Crystal; Symmetry; Case; Functional; Remark; Result
Sb3AsS6; P21/m; Bi substituting for S (site 3 of 6), 1 in 24; PET-OMAD-S+D3(BJ) (machine-learned potential); -; substitution energy 1.46 eV
LaZr2Ga2; I4/mmm; neutral Ga-on-La antisite, 25-atom cell; r2SCAN+SOC; -; density of states within about 0.4 eV of the Fermi level 1.036 states/eV per atom
HgSnSe2; R3m; 2D sheet, 1-layer-thick film; rVV10; -; energy of formation -0.06 eV/atom
RhIr5Hf6; P-1; neutral V(Ir) (next to 7 Hf and 4 Ir), 24-atom supercell, referenced to the pure elements; PET-OMat-S (machine-learned potential); -; defect formation energy 2.36 eV
LiCl; -; thin (110)-oriented layer, thickness ≈ 12 Å; DFT-LDA; -; ionization energy 6.09 eV
Rh5W; P-62m; neutral Rh(W), 36 atoms/cell; r2SCAN meta-GGA; -; "mean outward shift of the defect site's first shell of neighbours 0.018 Å; largest shift of a host atom 0.030 Å"
IrNiSe4; C2/m; sheet, 3 layers; r2SCAN+D3(BJ); -; cleavage energy 0.77 J/m2
WNbTa2C4; P4mm; (110) face, d_slab = 8.8 Å; DFT (PBEsol); -; surface energy 1.71 J/m2
Ta2NiO6; P42/mnm; Sn(Ni), 1 in every 4 substituted; DFT (PBEsol); -; substitution energy -0.58 eV
SnSe3; P21/m; (100) face, d_slab = 11.1 Å; DFT (PBEsol); -; surface energy 0.19 J/m2
Pb3GeSn8S8Te2Se2; Cm; -; r2SCAN meta-GGA; -; volume 28.9 Å³/atom
TiNb2N3; P-6m2; (11-20) surface, 8.7 Å film; rev-vdW-DF2; -; work function 4.24 eV
Fe2La3N3P2; I4/mmm; -; r2SCAN+rVV10; -; density of states within about 0.2 eV of the Fermi level 0.391 states/eV per atom
TaBiBa2O6; R-3; W(Ta), 1 in every 4 substituted; DFT (PBEsol); -; substitution energy 3.53 eV
GaCu2RhSc4; R-3m; (10-10) face, d_slab = 6.6 Å; DFT (PBEsol); -; work function 3.50 eV
Al4InAg3La2; P-4m2; Cd(Ag) (5-fold site), 1 in every 12 substituted; DFT (PBEsol); -; density of states within about 0.4 eV of the Fermi level 0.455 states/eV per atom
SnPtS; Pca21; -; DFT (PBEsol); -; elastic Debye temperature 320.7 K
Mg3PtAu2; P4/mmm; (110) surface, 9.0 Å film; r2SCAN+SOC; -; calculated band gap 0.00 eV
Ni2Ge3O8; C2/m; (100) face, d_slab = 4.7 Å; r2SCAN+rVV10; -; net moment 0.31 μB/atom
Ta2PtCoCu2Al2; P-4m2; -; r2SCAN meta-GGA; -; density of states within about 0.4 eV of the Fermi level 0.341 states/eV per atom
FeLa2NaO6; R-3; Mn(Fe), 1 in every 4 substituted; r2SCAN meta-GGA; -; "net spin moment of the cell 11 μB; largest spin moment on one atom 2.494 μB"
PbCo8Mn4Sb3; Pm-3m; -; DFT (PBEsol); -; energy of formation -0.02 eV/atom
NiTa8; I4/mmm; -; EAM (force field); -; volume 17.3 Å³/atom
AlGa2PAs2; C2; Mg(Ga) (next to 3 As and 1 P), 1 in every 12 substituted; r2SCAN+SOC; doubtful: it includes the strain energy of another functional's geometry; substitution energy 0.64 eV
rutile MgF2; -; (110) face, d_slab = 16.4 Å; AM05; -; electron affinity 2.74 eV
GaAl5Ti8; Immm; -; DFT (PBEsol); -; calculated band gap 0.00 eV
GaIn5P6; Cm; neutral V(In) (site 4 of 5), 36 atoms/cell; r2SCAN+D3(BJ); doubtful: the moment doesn't fit the electron count, so bands are partly filled on this k-mesh; "net spin moment of the cell 2.216 μB; largest spin moment on one atom 0.464 μB"
Ni2MgSb; Fm-3m; (110) face, d_slab = 4.3 Å; r2SCAN meta-GGA; -; surface energy 0.79 J/m2
Ni4ScMg3; P4/mmm; (110) face, d_slab = 4.4 Å; GAM; doubtful: it includes the strain energy of another functional's geometry; surface energy 1.48 J/m2
Zn2Hg3Se2Te3; Cm; (010) face, d_slab = 8.7 Å; PBEsol+D3(BJ); -; electron affinity 4.05 eV
NiSe2; P-3m1; 2D sheet, 3-layer-thick film; rVV10; -; cleavage energy 0.74 J/m2
InPd2O4; I41/a; neutral V(In), 28 atoms/cell; r2SCAN meta-GGA; -; "mean outward shift of the defect site's first shell of neighbours 0.160 Å; largest shift of a host atom 0.212 Å"